1. Pt2Al3Si in Cmc21, (111) surface: r2SCAN surface energy per unit area 1.3 J/m^2
2. stannite Cu2HgSiTe4, (103) surface plane: r2SCAN+rVV10 surface energy per unit area 0.5 J/m^2
3. intermetallic Mn3Fe4Pd in No. 69, (012) surface plane: r2SCAN surface energy per unit area 1.9 J/m^2
4. Na2FeN2 in Ibam, (110) surface: PBEsol surface energy per unit area 0.5 J/m^2
5. intermetallic FeGa in No. 62, (210) surface plane: r2SCAN surface energy per unit area 1.1 J/m^2
6. NdNiSb in F-43m, (100) surface, no spin: r2SCAN surface energy per unit area 1.1 J/m^2
7. intermetallic Mn4Zn3Ga in No. 229, (211) surface plane: r2SCAN surface energy per unit area 1.5 J/m^2
8. KCo2Te2 in Cmcm, (001) surface: r2SCAN surface energy per unit area 0.3 J/m^2
9. zirconium rhenium silicide (ZrReSi) in No. 189, (20-21) surface plane: r2SCAN surface energy per unit area 2.7 J/m^2
10. Ba2Si(BF4)2F6 in No. 12, (010) surface plane: r2SCAN surface energy per unit area 0.3 J/m^2
11. Cs10Rb2TiPb5Sn3S4 in No. 1, (11-1) surface plane: r2SCAN+rVV10 (remark: perhaps lowered by a distortion) surface energy per unit area 0.2 J/m^2
12. Sc2MnCo3 in P63/mmc, (0001) surface: r2SCAN+rVV10 surface energy per unit area 2.1 J/m^2
13. trinickel tetraselenide (Ni3Se4) in No. 227, (111) surface plane: r2SCAN surface energy per unit area 0.7 J/m^2
14. intermetallic CoPd in No. 63, (111) surface plane: r2SCAN surface energy per unit area 1.7 J/m^2
15. LiBa2Al(BF4)2F6 in No. 146, (10-14) surface plane: r2SCAN surface energy per unit area 0.4 J/m^2
16. ordered Sn0.5Ge0.5S in No. 4, (100) surface plane: r2SCAN surface energy per unit area 0.3 J/m^2